Computed values

We ran r²SCAN on CuNbGeSi (P4/nmm, #129) and found that its EFG Vzz (Si) is -3.74 ×10²¹ V/m² and its (Vxx − Vyy)/Vzz at the Si site is 0.00.

We ran r2SCAN+rVV10 on CrMn3Se8 (R-3m, #166) and found that its EFG Vzz (Mn) is 0.39 ×10²¹ V/m², its (Vxx − Vyy)/Vzz at the Mn site is 0.19, its absolute value of the nuclear quadrupole coupling constant of manganese is 3.14 MHz and its highest pure quadrupole resonance frequency of manganese is 0.937 MHz.